Compound	System	Theory	Remark	Result
H-terminated Si(111) (one H per surface Si atom)	etch step (*Si)SiH(OH)2 + HF(g) → *SiH + SiHF(OH)2(g) (HF breaking the last Si-Si back bond), computational cell spanning 1.15 nm² in the surface plane	rev-vdW-DF2//r2SCAN+rVV10	not checked against measurements	reactant adsorption energy (negative if bound) -0.45 eV; ΔE (separated reactants → separated products) -1.21 eV; adsorbed product complex energy with respect to the isolated reactants -1.44 eV; desorption energy of the gas-phase product 0.23 eV
amorphous SiO2 with 4.1 OH per nm²	reaction O-H* + GaMe3 → O-GaMe2* + CH4 (first ligand exchange), 1.45 nm² cell	r2SCAN+rVV10	not checked against measurements; one patch of a glass that a learned potential made	reactant adsorption energy (negative if bound) -0.81 eV; ΔE_rxn (separated reactants → separated products) -1.68 eV; ΔE from infinitely separated reactants to infinitely separated products for the best of the sites tested -1.82 eV; reaction energy ΔE from non-interacting reactants to adsorbed products, desorption not included -1.80 eV; desorption energy of the gas-phase product 0.11 eV